Computed values

Q: What does RPBE on r²SCAN geometries give for lanthanum in place of an niobium atom in amorphous NbN (mean over sites) (remark: not checked against measurements; a learned potential made the glass)?
A: The substitutional defect formation energy (bulk La and bulk Nb reservoirs) is 0.88 eV.

Q: What does BEEF-vdW on rescaled rev-vdW-DF2 geometries give for a single rhodium atom substituted into the niobium lattice 4.6 Å beneath the (110) face (remark: the same calculation in rev-vdW-DF2 missed its lab check on pure metals)?
A: The Rh_Nb defect formation energy with chemical potentials from solid Rh and solid Nb is -1.30 eV.

Task: estimate the PBEsol on r²SCAN geometries result for P on Ti's site in amorphous Ru50Ti50 (mean over sites) (remark: not checked against measurements; a learned potential made the glass; only 1 site gave a value).
Answer: substitutional defect formation energy (bulk P and bulk Ti reservoirs) -0.83 eV

Q: What does r2SCAN give for boron in place of an tantalum atom in amorphous Ta40W35Si25 (mean over sites) (remark: not checked against measurements; a learned potential made the glass; only 2 sites gave a value)?
A: The substitutional defect formation energy (bulk B and bulk Ta reservoirs) is 1.89 eV.

Q: What does rev-vdW-DF2 give for Pd in place of one Mo atom in the top plane of the Mo(100) surface (remark: this method missed its lab check on pure metals)?
A: The Pd_Mo defect formation energy with chemical potentials from solid Pd and solid Mo is -1.28 eV and the impurity segregation energy, E(this site) − E(same site type 4.6 Å deep) is -2.06 eV.

Q: What does BEEF-vdW on rescaled rev-vdW-DF2 geometries give for substitutional Nb at a lattice site 2.2 Å below the stepped Ir(211) surface (remark: the same calculation in rev-vdW-DF2 missed its lab check on pure metals)?
A: The Nb_Ir defect formation energy with chemical potentials from solid Nb and solid Ir is -2.27 eV and the impurity segregation energy, E(this site) − E(same site type 4.6 Å deep) is -0.46 eV.

Task: estimate the BEEF-vdW on rescaled rev-vdW-DF2 geometries result for Nb in place of one Mo atom 0.1 Å below the Mo/Si-terminated tetragonal MoSi2(110) surface (remark: the same calculation in rev-vdW-DF2 missed its lab check on pure metals).
Answer: Nb_Mo defect formation energy with chemical potentials from solid Nb and solid Mo -0.09 eV and impurity segregation energy, E(this site) − E(same site type 4.6 Å deep) -0.32 eV

Q: What does rev-vdW-DF2 give for Ga in place of one Si atom in the top plane of the Ni/Si-terminated NiSi(010) surface (axes b < a < c) (remark: this method missed its lab check on pure metals)?
A: The ΔE for host + GaH3(g) → host with Ga in place of one Si + 3/2 H2(g) + Si(s) is -1.69 eV and the impurity segregation energy, E(this site) − E(same site type 5.0 Å deep) is -0.48 eV.

Q: What does BEEF-vdW on rescaled rev-vdW-DF2 geometries give for Hf in place of one N atom in the top plane of the N-terminated ε-TaN(10-11) surface (Hf relaxes off the site) (remark: the same calculation in rev-vdW-DF2 missed its lab check on pure metals)?
A: The E_sub(Hf_N), references solid Hf and gaseous NH3 − 3/2 H2 is 2.89 eV.

Task: estimate the RPBE on rescaled rev-vdW-DF2 geometries result for substitutional Ir at the Ru site 4.2 Å below the Al/Ru-terminated RuAl(110) surface (remark: the same calculation in rev-vdW-DF2 missed its lab check on pure metals).
Answer: Ir_Ru defect formation energy with chemical potentials from solid Ir and solid Ru -0.83 eV

Task: estimate the r²SCAN+rVV10 on rescaled rev-vdW-DF2 geometries result for substitutional Ag at the Si site 3.4 Å below the Si/Ti-terminated TiSi(210) surface (axes b < c < a) (remark: the same calculation in rev-vdW-DF2 missed its lab check on pure metals).
Answer: Ag_Si defect formation energy with chemical potentials from solid Ag and solid Si 2.73 eV and impurity segregation energy, E(this site) − E(same site type 5.0 Å deep) 0.12 eV

Q: What does rev-vdW-DF2 give for substitutional Sc at a top-layer Si site of the Si-terminated tetragonal WSi2(112) surface (remark: this method missed its lab check on pure metals)?
A: The Sc_Si defect formation energy with chemical potentials from solid Sc and solid Si is -1.07 eV and the impurity segregation energy, E(this site) − E(same site type 4.4 Å deep) is -1.99 eV.